First-principles data

| formula | symmetry | method | remark | E_mix (ref. HfH2Se2 and HfH2S2, both C2/m) [meV per atom] |
|---|---|---|---|---|
| Hf2H4Se3S | No. 8 | DFT (LDA) | doubtful: it includes the strain energy of another functional's geometry | -0.320 |